V_O + 2 H near the amorphous HfO2/amorphous SiO2 interface, model 2, 0.3 Å into the amorphous HfO2 from interface 1 by hybrid DFT (HSE06) (remark: one site in one model; shallow levels aren't counted; the passivant doesn't stay bonded at the defect; includes a wider rearrangement of the stack; its depth differs with its charge) -> stable charge with the Fermi level at the VBM of amorphous HfO2 4 e, stable charge with the Fermi level at the CBM of amorphous HfO2 0.00 e